Relaxed structures from a DFT study of an O vacancy holding one H in amorphous In-W-Zn oxide (In:W:Zn = 3:1:2)

They can include metastable forms and reference structures, such as a clean host or a free molecule. Learned potentials proposed many of the starting structures, and made any amorphous part.

A periodic cell (HIn30O94W10Zn20, charge -1), relaxed in r2SCAN:
155
Lattice="12.6122 0 0 0 12.6122 0 0 0 12.6122" pbc="T T T"
Zn 8.375 2.069 0.095
Zn 12.226 6.256 0.08
O 8.847 8.892 0.205
O 9.989 11.807 0.177
O 0.1 12.525 0.282
O 1.111 7.502 0.359
O 6.184 10.644 0.356
Zn 4.36 10.008 0.497
O 7.579 3.728 0.715
O 10.344 6.882 0.822
O 2.398 4.355 0.938
O 1.238 10.293 0.887
In 8.207 10.839 0.918
Zn 2.699 6.407 0.991
In 11.678 10.672 1.001
In 8.856 5.426 1.062
W 2.13 12.274 1.098
Zn 5.683 0.342 1.211
In 11.021 0.961 1.175
O 2.129 1.403 1.292
O 5.004 2.331 1.262
O 3.892 11.835 1.32
O 6.872 6.155 1.682
O 8.994 1.314 1.976
O 11.929 2.657 1.999
O 3.914 8.867 1.997
O 12.27 5.631 2.057
Zn 9.871 8.298 2.093
Zn 3.269 2.856 2.232
Zn 0.928 8.595 2.172
In 6.139 3.957 2.296
O 11.664 9.16 2.512
O 7.112 12.168 2.486
O 9.893 4.381 2.588
O 9.034 10.002 2.655
O 11.264 12.07 2.664
O 2.203 6.988 2.831
W 11.808 4.192 2.92
O 1.666 11.944 2.94
O 4.269 4.359 3.087
O 6.781 8.783 3.102
O 8.863 6.951 3.2
O 6.659 2.107 3.337
W 8.148 1.084 3.571
O 0.999 4.053 3.613
O 5.071 6.908 3.568
W 7.087 7.073 3.563
W 3.678 8.123 3.606
In 6.213 10.717 3.81
O 3.08 1.883 3.941
O 6.968 5.053 4.044
O 1.953 9.247 3.99
O 4.67 12.067 3.988
In 10.384 10.382 4.093
In 0.046 12.537 4.102
Zn 8.82 4.398 4.254
O 9.111 2.389 4.469
O 9.034 12.269 4.527
In 1.451 5.877 4.561
O 4.42 9.434 4.629
O 11.342 4.553 4.722
In 2.936 11.18 4.706
In 4.914 1.362 4.793
O 12.284 1.761 4.842
In 1.593 2.589 5.13
In 4.474 4.885 5.057
O 12.084 10.847 5.145
O 6.953 0.581 5.202
O 3.169 6.926 5.205
O 0.015 7.204 5.232
O 7.227 7.332 5.378
O 9.957 8.561 5.355
H 1.859 0.394 5.607
Zn 10.715 2.66 5.579
In 10.674 6.603 5.637
In 0.612 9.209 5.637
O 5.348 3.116 5.78
O 6.856 10.56 5.772
O 2.366 4.398 5.909
O 9.147 5.267 5.974
In 8.194 9.008 6.337
W 8.163 12.306 6.439
In 7.25 5.243 6.832
O 5.208 5.734 6.793
O 9.259 10.906 6.755
O 3.985 0.987 6.867
O 9.123 1.012 7.023
W 2.377 0.015 7.235
O 1.393 2.009 7.237
O 1.857 8.484 7.237
In 3.649 7.22 7.274
O 10.741 2.956 7.416
O 5.101 8.648 7.531
O 0.746 11.896 7.488
O 12.141 9.034 7.621
O 11.588 6.418 7.733
In 5.566 10.62 7.719
In 5.429 2.607 7.785
O 7.334 3.416 7.847
O 6.877 12.326 7.805
O 1.742 6.159 7.922
O 3.471 11.109 7.9
In 1.868 4.049 7.997
Zn 12.255 1.933 8.139
W 0.453 7.512 8.188
Zn 11.125 4.655 8.314
O 7.505 9.378 8.268
Zn 8.983 2.582 8.484
O 7.75 6.28 8.577
O 3.739 3.569 8.733
Zn 12.239 10.737 8.657
In 6.329 7.687 8.935
O 0.115 3.765 9.065
O 2.407 0.45 9.239
O 4.289 6.817 9.32
Zn 8.979 10.13 9.28
O 10.59 11.089 9.466
O 11.697 1.081 9.833
O 5.425 1.751 9.776
Zn 3.454 1.886 9.848
O 9.909 4.067 9.763
O 8.557 1.304 9.884
O 0.698 7.824 9.893
O 5.366 11.124 9.9
Zn 4.253 5.016 9.986
Zn 8.666 5.475 10.044
In 6.799 0.198 10.107
O 9.315 8.365 10.101
In 3.228 11.121 10.053
O 0.985 10.743 10.172
O 2.33 5.03 10.725
O 8.065 11.211 10.743
In 9.936 12.608 10.706
In 0.747 0.219 10.811
In 11.513 3.109 10.837
Zn 4.012 7.797 10.958
O 6.097 8.166 10.964
O 5.785 4.685 11.106
O 11.062 6.585 11.071
Zn 6.546 10.022 11.148
O 0.932 2.267 11.342
O 3.276 9.489 11.462
O 3.409 2.744 11.567
In 1.089 9.158 11.638
W 10.041 7.972 11.663
O 8.363 6.298 11.755
O 2.537 12.241 11.83
In 5.568 2.783 11.87
W 1.855 3.804 11.915
O 11.453 9.181 11.969
O 10.233 1.95 12.112
O 0.039 4.421 12.107
O 6.759 1.024 12.208
In 6.259 6.435 12.253
O 4.225 6.741 12.552

A periodic cell (HIn30O94W10Zn20, charge -1), relaxed in HSE06:
155
Lattice="12.6122 0 0 0 12.6122 0 0 0 12.6122" pbc="T T T"
Zn 8.377 2.099 0.1
Zn 12.224 6.254 0.068
O 9.972 11.803 0.187
O 8.892 8.922 0.258
O 0.092 12.526 0.291
O 1.102 7.517 0.353
O 6.209 10.639 0.363
Zn 4.378 10.003 0.502
O 7.594 3.752 0.742
O 10.347 6.888 0.807
O 2.387 4.354 0.92
O 1.229 10.304 0.887
Zn 2.696 6.427 0.978
In 11.673 10.687 0.998
In 8.21 10.839 0.981
In 8.824 5.475 1.091
W 2.13 12.259 1.103
Zn 5.699 0.364 1.209
In 11.013 0.96 1.179
O 2.124 1.374 1.305
O 5.009 2.341 1.251
O 3.883 11.835 1.315
O 6.82 6.166 1.654
O 8.985 1.315 1.99
O 11.879 2.662 2.041
O 3.883 8.876 2.011
O 12.254 5.614 2.051
Zn 9.868 8.318 2.101
Zn 3.288 2.842 2.236
Zn 0.913 8.601 2.166
In 6.14 3.962 2.289
O 11.65 9.181 2.498
O 7.099 12.177 2.489
O 9.876 4.422 2.59
O 9.006 10.012 2.728
O 11.266 12.074 2.66
O 2.191 7.001 2.838
W 11.767 4.205 2.928
O 1.673 11.929 2.945
O 4.28 4.351 3.094
O 8.802 6.965 3.128
O 6.728 8.796 3.052
O 6.648 2.108 3.338
O 5.044 6.92 3.539
W 7.043 7.099 3.529
W 8.142 1.112 3.575
W 3.661 8.13 3.608
O 0.944 4.069 3.651
In 6.213 10.725 3.804
O 3.078 1.888 3.954
O 6.952 5.08 4.009
O 1.95 9.249 4.02
O 4.667 12.057 4.01
In 10.384 10.376 4.123
In 0.049 12.511 4.09
Zn 8.803 4.437 4.268
O 9.089 2.412 4.468
O 9.024 12.31 4.505
In 1.47 5.874 4.564
O 4.404 9.426 4.626
O 11.287 4.543 4.723
In 2.939 11.176 4.718
In 4.898 1.346 4.809
O 12.302 1.715 4.862
In 1.583 2.588 5.119
In 4.495 4.861 5.053
O 12.104 10.817 5.125
O 6.951 0.588 5.198
O 3.182 6.917 5.203
O 0.017 7.178 5.229
O 7.206 7.385 5.313
O 9.961 8.528 5.357
H 1.888 0.376 5.609
Zn 10.722 2.627 5.574
In 0.606 9.174 5.644
In 10.689 6.595 5.684
O 5.332 3.094 5.79
O 6.854 10.565 5.754
O 2.375 4.388 5.896
O 9.111 5.321 5.985
In 8.191 9.015 6.293
W 8.153 12.297 6.41
O 9.273 10.906 6.647
O 5.241 5.741 6.758
O 3.994 0.968 6.877
In 7.257 5.228 6.894
O 9.107 0.984 7.01
W 2.384 0.003 7.234
O 1.412 1.995 7.216
O 1.873 8.448 7.226
In 3.686 7.219 7.261
O 10.75 2.93 7.416
O 0.762 11.893 7.482
O 5.12 8.652 7.552
O 12.176 9.003 7.628
O 11.628 6.399 7.744
In 5.564 10.62 7.734
In 5.423 2.592 7.784
O 7.325 3.392 7.847
O 6.897 12.287 7.792
O 1.765 6.142 7.928
O 3.479 11.102 7.913
In 1.885 4.03 7.97
Zn 12.273 1.911 8.142
W 0.492 7.491 8.195
O 7.543 9.354 8.226
Zn 11.165 4.623 8.325
Zn 8.99 2.575 8.487
O 7.737 6.26 8.627
O 3.744 3.568 8.723
Zn 12.252 10.723 8.666
In 6.358 7.703 8.944
O 0.153 3.73 9.056
O 2.41 0.437 9.243
O 4.315 6.814 9.3
Zn 8.985 10.127 9.267
O 10.589 11.1 9.442
O 5.426 1.741 9.762
Zn 3.456 1.882 9.836
O 9.942 4.069 9.777
O 11.709 1.068 9.852
O 8.573 1.292 9.883
O 0.741 7.822 9.884
O 5.368 11.137 9.901
Zn 4.25 5.019 9.982
In 6.809 0.208 10.1
Zn 8.727 5.503 10.084
In 3.231 11.13 10.055
O 9.276 8.387 10.166
O 0.987 10.747 10.187
O 2.328 5.025 10.734
O 8.065 11.225 10.702
In 9.932 12.589 10.704
In 0.755 0.218 10.827
In 11.52 3.081 10.841
Zn 4.021 7.812 10.931
O 6.102 8.177 10.956
O 5.76 4.676 11.131
O 11.054 6.628 11.058
Zn 6.561 10.041 11.154
O 0.93 2.264 11.361
O 3.278 9.499 11.451
O 3.394 2.743 11.557
In 1.099 9.171 11.642
W 10.051 7.993 11.692
O 8.352 6.318 11.781
O 2.526 12.231 11.843
In 5.543 2.778 11.863
W 1.85 3.805 11.909
O 11.459 9.197 11.967
O 10.238 1.942 12.12
O 0.038 4.418 12.082
O 6.756 1.055 12.191
In 6.241 6.435 12.237
O 4.217 6.763 12.53

A periodic cell (In30O95W10Zn20), relaxed in r2SCAN:
155
Lattice="12.6122 0 0 0 12.6122 0 0 0 12.6122" pbc="T T T"
Zn 12.213 6.269 0.017
Zn 8.434 2.13 0.106
O 0.104 0.032 0.236
O 10.001 11.866 0.171
O 1.104 7.504 0.315
O 6.04 10.889 0.393
Zn 4.219 10.08 0.501
O 7.55 3.781 0.721
O 10.284 6.938 0.836
In 8.204 10.805 0.784
O 0.985 10.3 0.864
O 2.408 4.385 0.969
In 8.902 5.409 0.986
Zn 2.688 6.419 0.959
W 1.887 12.434 0.981
Zn 5.87 0.302 1.16
In 10.996 0.962 1.222
O 2.202 1.532 1.217
In 11.478 10.565 1.196
O 5.097 2.254 1.297
O 3.478 11.537 1.574
O 7.081 6.368 1.704
O 3.926 8.719 1.881
O 8.979 1.346 1.993
O 11.98 2.632 2.02
O 12.252 5.645 1.993
Zn 1.004 8.609 2.105
Zn 3.362 2.846 2.221
Zn 10.218 8.094 2.318
O 9.475 9.955 2.266
In 6.209 3.886 2.364
O 9.904 4.338 2.521
O 7.266 12.08 2.521
O 11.227 12.106 2.75
O 2.234 7.008 2.822
O 11.839 9.06 2.809
O 1.377 12.171 2.817
W 11.822 4.201 2.871
O 4.344 4.37 3.1
O 7.101 8.847 3.219
O 6.723 2.062 3.388
O 9.096 6.903 3.444
W 3.781 8.078 3.547
W 8.194 1.03 3.607
O 1.007 4.103 3.594
O 5.238 6.99 3.559
W 7.281 7.087 3.576
In 3.025 11.247 3.753
O 3.154 1.865 3.943
O 2.027 9.373 3.888
In 6.301 10.73 3.892
O 7.077 5.053 3.993
O 4.814 12.155 3.981
In 10.319 10.379 4.13
Zn 8.912 4.364 4.259
In 12.598 12.527 4.293
O 4.497 9.525 4.397
O 9.193 2.309 4.487
In 1.465 5.919 4.541
O 9.037 12.146 4.613
O 11.32 4.562 4.659
In 4.954 1.373 4.894
O 12.357 1.801 4.929
In 1.654 2.634 5.055
In 4.497 4.887 5.08
O 3.215 6.984 5.144
O 6.997 0.556 5.236
O 12.607 7.21 5.204
O 12.001 10.832 5.265
O 7.282 7.282 5.434
O 9.897 8.64 5.41
In 0.624 9.213 5.471
O 2.052 12.178 5.516
Zn 10.774 2.721 5.575
In 10.627 6.651 5.578
O 5.389 3.137 5.828
O 2.406 4.444 5.871
O 6.856 10.547 5.867
O 9.198 5.231 6.004
In 8.163 8.98 6.484
W 8.176 12.296 6.523
In 7.278 5.326 6.823
O 5.199 5.773 6.799
O 3.994 1.009 6.949
O 9.214 10.892 6.961
O 9.129 1.013 7.075
O 1.821 8.522 7.115
O 1.56 2.003 7.162
W 2.373 0.079 7.265
In 3.606 7.246 7.268
O 10.804 2.922 7.412
O 5.019 8.709 7.545
O 12.14 9.121 7.61
O 11.581 6.457 7.696
In 5.558 10.65 7.746
O 3.289 11.17 7.822
O 0.599 12.324 7.753
O 6.836 12.376 7.843
In 5.483 2.717 7.858
O 7.386 3.514 7.879
O 1.732 6.218 7.883
In 1.916 4.104 7.975
Zn 12.316 1.832 8.056
W 0.413 7.59 8.13
Zn 11.195 4.651 8.246
O 7.418 9.424 8.385
Zn 9.033 2.622 8.482
O 7.741 6.402 8.552
Zn 12.183 10.837 8.608
O 3.764 3.631 8.765
O 0.173 3.728 8.99
In 6.241 7.715 8.977
O 2.501 0.496 9.33
O 4.25 6.854 9.334
Zn 8.955 10.177 9.362
O 10.582 11.135 9.544
O 9.953 4.107 9.709
O 5.48 1.828 9.812
O 0.658 7.897 9.84
O 11.678 1.169 9.853
O 8.587 1.337 9.878
Zn 3.513 1.955 9.907
O 9.491 8.376 9.947
O 5.271 11.18 9.865
Zn 8.7 5.512 9.951
In 6.821 0.257 10.11
Zn 4.264 5.065 10.062
In 3.176 11.12 10.082
O 0.97 10.811 10.176
In 9.972 0.078 10.742
In 0.768 0.288 10.683
In 11.548 3.155 10.799
O 2.334 5.064 10.755
O 7.988 11.238 10.821
Zn 3.944 7.801 11.009
O 6.014 8.239 11.005
O 5.848 4.745 11.109
O 10.998 6.556 11.097
Zn 6.425 10.095 11.179
O 1.027 2.291 11.285
O 3.182 9.493 11.471
O 3.498 2.828 11.616
W 9.934 7.972 11.613
In 0.948 9.2 11.633
O 8.37 6.314 11.687
In 5.642 2.852 11.909
W 1.891 3.822 11.939
O 2.599 12.259 11.88
O 0.059 4.411 12.106
O 11.323 9.157 12.073
O 6.852 1.094 12.191
O 10.277 2.026 12.151
In 6.295 6.51 12.275
O 4.243 6.668 12.535
O 8.58 8.901 12.519

A periodic cell (HIn30O94W10Zn20, charge +1), relaxed in r2SCAN:
155
Lattice="12.6122 0 0 0 12.6122 0 0 0 12.6122" pbc="T T T"
Zn 8.406 2.157 0.073
O 9.968 11.867 0.188
O 1.029 7.53 0.345
O 0.065 12.577 0.29
O 8.81 8.927 0.382
O 5.999 10.906 0.465
Zn 4.195 10.004 0.56
O 7.636 3.766 0.781
O 10.33 6.893 0.827
In 8.165 10.913 0.78
O 2.35 4.422 0.862
O 1.032 10.273 0.888
Zn 2.625 6.46 0.958
In 11.567 10.686 1.023
W 1.908 12.336 0.988
Zn 5.877 0.335 1.1
In 11.001 1.015 1.209
O 2.18 1.453 1.24
O 5.094 2.21 1.225
In 8.829 5.474 1.153
O 3.455 11.466 1.619
O 6.698 6.064 1.713
O 12.359 5.595 1.922
O 3.923 8.592 1.917
O 9.068 1.562 2.014
O 11.981 2.626 2.12
Zn 9.671 8.337 2.14
Zn 0.799 8.611 2.143
Zn 3.393 2.583 2.239
In 6.143 3.902 2.284
O 7.297 12.364 2.417
O 11.44 9.173 2.532
O 10.008 4.463 2.693
O 11.168 12.093 2.667
O 8.682 10.093 2.833
W 11.902 4.242 2.896
O 2.108 6.929 2.89
O 1.389 12.11 2.898
O 8.701 6.879 3.071
O 6.569 8.659 3.083
O 4.265 4.063 3.168
O 6.708 2.171 3.466
W 8.258 1.19 3.591
O 1.112 4.052 3.557
W 6.937 6.994 3.57
W 3.623 8.017 3.593
O 4.988 6.696 3.65
In 6.66 10.72 3.67
O 1.893 9.301 3.774
In 3.075 11.224 3.824
O 4.983 11.943 3.946
O 3.184 1.46 3.951
O 6.92 4.971 4.127
In 10.289 10.36 4.109
In 12.492 12.575 4.201
Zn 8.814 4.433 4.275
O 9.235 2.478 4.522
O 4.258 9.388 4.542
O 9.153 12.384 4.489
O 11.627 4.763 4.746
In 1.42 5.863 4.679
In 5.11 1.213 4.789
In 1.807 2.573 4.943
O 12.479 1.769 5.13
In 4.568 4.725 5.075
O 11.96 10.851 5.16
O 7.123 0.638 5.294
O 3.147 6.941 5.264
O 9.918 8.474 5.25
O 7.201 7.297 5.393
Zn 10.877 2.846 5.523
In 10.81 6.659 5.622
O 0.206 7.344 5.596
In 0.787 9.463 5.572
O 6.945 10.549 5.718
O 1.966 11.511 5.742
O 2.369 4.35 5.917
O 9.294 5.323 5.937
O 4.933 2.822 6.014
In 8.23 8.981 6.331
W 8.355 12.29 6.438
O 9.408 10.822 6.528
O 5.282 5.535 6.843
In 7.43 5.484 6.822
O 2.197 1.686 6.937
O 9.411 0.877 7.092
O 4.119 12.224 7.113
O 2.102 8.693 7.242
In 3.816 7.175 7.264
W 2.306 12.536 7.287
O 10.77 2.934 7.375
O 5.106 8.742 7.584
O 12.309 9.176 7.578
In 5.649 10.714 7.566
O 7.532 3.56 7.657
O 0.438 12.384 7.741
O 1.806 6.292 7.809
O 11.607 6.429 7.835
H 2.329 9.491 7.79
O 7.144 12.244 7.842
In 5.583 3.139 7.943
Zn 12.077 1.599 8.021
In 1.958 4.164 8.001
W 0.439 7.557 8.082
O 7.539 9.425 8.235
Zn 11.272 4.57 8.273
Zn 9.049 2.609 8.427
O 7.777 6.387 8.655
Zn 12.103 10.856 8.672
O 0.249 3.456 8.803
O 3.77 3.711 8.815
In 6.383 7.834 9.066
O 2.462 0.483 9.283
O 4.364 6.862 9.323
Zn 8.845 10.17 9.425
O 10.423 11.152 9.44
O 5.505 1.888 9.704
O 10.002 4.124 9.722
O 5.306 11.226 9.748
O 8.575 1.365 9.829
Zn 3.54 1.926 9.777
O 0.677 7.866 9.782
In 3.103 10.917 9.779
O 11.638 1.095 9.893
In 6.813 0.264 10.012
Zn 8.801 5.572 10.084
Zn 4.175 5.153 10.22
O 9.054 8.419 10.273
O 0.772 10.81 10.252
O 2.21 5.019 10.61
In 9.911 0.064 10.736
In 0.791 0.269 10.716
In 11.51 3.073 10.806
Zn 3.96 7.878 10.941
O 7.946 11.25 10.925
O 10.958 6.656 11.005
O 5.831 4.693 11.099
O 6.018 8.302 11.085
Zn 6.256 10.223 11.195
O 0.905 2.249 11.399
O 3.416 2.79 11.521
O 3.179 9.518 11.484
In 0.984 9.194 11.634
W 9.954 7.982 11.731
In 5.579 2.793 11.825
O 8.316 6.329 11.822
W 1.839 3.812 11.876
O 2.554 12.189 11.889
O 12.608 4.44 11.998
O 11.34 9.209 11.963
O 6.85 1.106 12.105
O 10.242 1.977 12.124
In 6.206 6.452 12.268
O 4.112 6.579 12.366
Zn 12.18 6.256 12.595

A periodic cell (HIn30O94W10Zn20, charge +1), relaxed in HSE06:
155
Lattice="12.6122 0 0 0 12.6122 0 0 0 12.6122" pbc="T T T"
Zn 8.392 2.175 0.082
O 9.955 11.852 0.21
O 1.01 7.544 0.334
O 0.055 12.588 0.33
O 8.804 8.949 0.421
O 6.023 10.906 0.456
Zn 4.197 10.025 0.558
O 7.642 3.786 0.798
O 2.334 4.433 0.808
O 10.312 6.908 0.824
Zn 2.62 6.48 0.935
O 1.009 10.286 0.904
In 8.169 10.916 0.861
W 1.891 12.344 1.005
Zn 5.896 0.346 1.082
In 11.555 10.694 1.051
In 10.987 1.008 1.237
O 5.102 2.226 1.206
In 8.798 5.508 1.157
O 2.169 1.446 1.261
O 3.431 11.467 1.628
O 6.68 6.085 1.703
O 12.314 5.592 1.921
O 3.91 8.609 1.922
O 9.043 1.537 2.025
O 11.929 2.649 2.138
Zn 0.786 8.616 2.147
Zn 3.417 2.589 2.224
Zn 9.673 8.34 2.168
In 6.15 3.913 2.273
O 7.267 12.35 2.429
O 11.431 9.185 2.547
O 9.968 4.485 2.673
O 11.169 12.097 2.683
W 11.845 4.259 2.902
O 2.117 6.938 2.879
O 8.682 10.102 2.89
O 1.399 12.119 2.931
O 8.671 6.885 3.063
O 6.564 8.671 3.087
O 4.285 4.087 3.154
O 6.69 2.164 3.457
W 8.248 1.208 3.602
O 1.054 4.096 3.58
O 4.979 6.718 3.637
W 6.916 7.01 3.564
W 3.62 8.025 3.584
In 6.63 10.729 3.691
O 1.889 9.293 3.783
In 3.061 11.201 3.826
O 3.194 1.527 3.943
O 4.95 11.939 3.98
O 6.902 4.987 4.102
In 10.286 10.337 4.158
In 12.489 12.553 4.209
Zn 8.805 4.471 4.287
O 9.204 2.495 4.518
O 4.256 9.39 4.522
O 9.139 12.417 4.468
O 11.534 4.727 4.738
In 1.459 5.877 4.663
In 5.097 1.218 4.763
In 1.772 2.591 4.901
O 12.473 1.755 5.099
In 4.619 4.682 5.066
O 11.987 10.822 5.149
O 7.108 0.633 5.281
O 3.14 6.984 5.257
O 9.921 8.444 5.278
O 7.186 7.308 5.369
Zn 10.859 2.805 5.549
O 0.205 7.31 5.579
In 0.795 9.429 5.574
In 10.815 6.639 5.665
O 6.933 10.551 5.722
O 1.99 11.48 5.778
O 2.408 4.343 5.876
O 4.989 2.804 6.013
O 9.257 5.358 5.953
In 8.217 8.978 6.304
O 9.402 10.826 6.436
W 8.333 12.283 6.41
O 2.224 1.625 6.84
O 5.295 5.56 6.798
In 7.426 5.489 6.873
O 9.38 0.867 7.045
In 3.851 7.192 7.237
O 2.104 8.678 7.238
O 4.119 12.212 7.153
W 2.316 12.525 7.295
O 10.774 2.904 7.405
O 5.139 8.742 7.582
O 12.325 9.14 7.581
In 5.654 10.713 7.589
O 7.528 3.574 7.699
O 1.842 6.294 7.795
O 11.657 6.396 7.838
H 2.329 9.471 7.786
O 7.154 12.229 7.828
O 0.458 12.38 7.752
In 5.608 3.066 7.942
In 2.015 4.187 7.95
Zn 12.112 1.596 8.061
W 0.469 7.541 8.084
O 7.572 9.403 8.209
Zn 11.342 4.522 8.309
Zn 9.059 2.618 8.454
O 0.34 3.413 8.72
O 7.795 6.395 8.683
Zn 12.122 10.841 8.686
O 3.799 3.686 8.778
In 6.406 7.843 9.069
O 2.455 0.469 9.264
O 4.388 6.865 9.297
Zn 8.858 10.177 9.4
O 10.429 11.167 9.414
O 5.505 1.858 9.694
In 3.121 10.836 9.734
O 5.336 11.216 9.748
O 8.593 1.347 9.829
Zn 3.542 1.908 9.763
O 10.055 4.123 9.754
O 0.696 7.846 9.771
O 11.646 1.088 9.935
In 6.83 0.259 10.011
Zn 8.897 5.632 10.106
Zn 4.197 5.148 10.17
O 9.022 8.46 10.333
O 0.743 10.813 10.291
O 2.225 5.005 10.575
In 9.905 0.035 10.743
In 0.809 0.262 10.725
In 11.486 3.035 10.865
Zn 3.972 7.882 10.923
O 7.97 11.273 10.893
O 10.897 6.682 11.001
O 5.803 4.682 11.126
O 6.023 8.303 11.071
Zn 6.305 10.223 11.199
O 0.9 2.252 11.398
O 3.399 2.781 11.499
O 3.175 9.518 11.487
In 0.988 9.219 11.656
In 5.552 2.787 11.814
W 1.836 3.818 11.836
O 8.295 6.347 11.84
W 9.934 8.013 11.767
O 0 4.452 11.947
O 2.53 12.204 11.923
O 11.324 9.212 11.985
O 6.84 1.131 12.088
O 10.229 1.954 12.157
In 6.192 6.451 12.26
O 4.115 6.606 12.36
Zn 12.163 6.261 12.579

A periodic cell (HIn30O94W10Zn20, charge +1), relaxed in r2SCAN:
155
Lattice="12.6122 0 0 0 12.6122 0 0 0 12.6122" pbc="T T T"
Zn 8.356 2.077 0.079
Zn 12.203 6.271 0.084
O 9.934 11.836 0.184
O 8.867 8.953 0.257
O 6.159 10.781 0.343
O 0.062 12.546 0.279
O 1.106 7.511 0.427
Zn 4.378 10.037 0.563
O 7.607 3.745 0.71
O 10.338 6.907 0.812
Zn 2.703 6.38 0.926
O 1.198 10.33 0.858
O 2.398 4.327 0.958
In 11.635 10.704 0.971
In 8.193 10.88 0.99
Zn 5.72 0.319 1.126
In 8.885 5.428 1.056
W 2.075 12.295 1.098
In 10.997 0.989 1.205
O 5.053 2.343 1.241
O 2.069 1.418 1.287
O 3.828 11.807 1.391
O 6.87 6.126 1.69
O 3.996 8.665 1.855
O 8.965 1.331 1.978
O 11.957 2.662 1.987
O 12.322 5.674 2.047
Zn 3.317 2.896 2.143
Zn 9.783 8.334 2.085
Zn 0.854 8.616 2.14
In 6.196 3.969 2.31
O 11.582 9.186 2.462
O 7.081 12.21 2.51
O 9.958 4.398 2.574
O 11.269 12.091 2.679
O 2.352 6.744 2.834
O 8.935 10.037 2.766
W 11.882 4.215 2.889
O 1.584 11.929 2.918
O 6.77 8.736 3.103
O 4.36 4.271 3.191
O 8.852 6.936 3.179
O 6.681 2.164 3.405
O 1.078 4.026 3.539
O 5.119 6.802 3.544
W 3.703 7.972 3.476
W 8.201 1.123 3.613
W 7.083 7.038 3.569
O 1.945 9.086 3.732
O 3.189 1.852 3.77
In 6.276 10.689 3.8
O 7.032 5.031 4.12
In 10.447 10.342 4.07
O 4.7 11.995 4.142
Zn 8.914 4.468 4.228
In 0.011 12.562 4.181
In 2.927 11.043 4.313
O 9.167 2.433 4.464
O 4.397 9.35 4.468
O 9.082 12.325 4.538
In 5.016 1.366 4.613
In 1.468 5.831 4.587
O 11.47 4.623 4.692
O 12.325 1.819 4.902
In 1.692 2.505 4.973
O 12.124 10.809 5.144
O 6.991 0.608 5.213
In 4.398 4.704 5.168
O 3.251 6.806 5.245
O 0.133 7.264 5.238
O 9.985 8.568 5.33
O 7.212 7.329 5.417
O 1.935 0.238 5.493
Zn 10.788 2.801 5.546
In 10.806 6.673 5.643
In 0.784 9.243 5.642
O 6.898 10.558 5.754
O 2.25 4.291 5.935
O 9.294 5.336 5.937
H 2.245 10.422 5.882
O 4.712 2.735 6.106
In 8.246 9.019 6.32
W 8.225 12.331 6.444
In 7.393 5.451 6.728
O 9.289 10.914 6.777
O 5.25 5.44 6.911
O 9.196 1.013 7.05
W 2.112 0.103 7.339
In 3.672 7.174 7.292
O 3.73 11.899 7.32
O 1.448 1.907 7.38
O 10.732 3.037 7.389
O 1.918 8.477 7.356
O 7.465 3.549 7.635
O 4.995 8.73 7.587
In 5.605 10.665 7.6
O 11.657 6.427 7.727
O 12.165 9.011 7.655
O 0.776 11.648 7.658
O 6.928 12.331 7.793
O 1.775 6.147 7.938
In 5.501 3.218 7.965
In 1.819 4.08 8.028
Zn 12.143 1.998 8.186
W 0.506 7.527 8.237
O 7.481 9.403 8.225
Zn 11.102 4.72 8.334
Zn 8.993 2.641 8.434
O 7.739 6.366 8.57
Zn 12.17 10.565 8.841
O 3.647 3.676 8.865
In 6.317 7.77 8.97
O 0.079 3.757 9.071
O 2.418 0.446 9.3
O 4.32 6.843 9.326
Zn 8.929 10.166 9.264
O 10.549 11.093 9.545
O 5.439 1.894 9.712
O 11.666 1.081 9.833
O 8.556 1.392 9.845
O 9.894 4.12 9.768
O 5.225 11.169 9.758
Zn 3.478 1.932 9.851
In 6.777 0.31 9.986
Zn 8.639 5.526 10.031
O 0.743 7.818 9.952
O 9.247 8.419 10.142
Zn 4.129 5.14 10.226
O 1.029 10.75 10.228
In 3.21 11.168 10.223
O 7.965 11.295 10.632
In 9.874 0.045 10.714
In 0.69 0.236 10.845
O 2.209 5.064 10.784
In 11.462 3.139 10.862
Zn 4.031 7.871 10.948
O 5.845 4.698 11.03
O 6.079 8.254 11.008
O 11.064 6.646 11.054
Zn 6.499 10.13 11.131
O 0.897 2.273 11.333
O 3.278 9.505 11.542
O 3.392 2.782 11.577
W 10.027 8.003 11.67
In 1.083 9.135 11.678
O 8.361 6.34 11.758
In 5.578 2.83 11.86
W 1.803 3.791 11.948
O 11.451 9.211 11.947
O 2.539 12.32 11.856
O 6.75 1.054 12.133
O 10.214 1.943 12.111
O 12.597 4.411 12.158
In 6.273 6.442 12.239
O 4.189 6.567 12.373
